Compound & Symmetry & Functional & Average volume per atom [Å3/atom] \\
\hline
ordered In$_{0.75}$Ga$_{0.25}$P & R3m & GFN1-xTB (tight binding) & 25 \\